DFT results

When Sc<sub>4</sub>Hf<sub>3</sub>O<sub>12</sub> [P-1, #2] is calculated with r2SCAN meta-GGA, the conduction-band effective mass is 3.30 m0.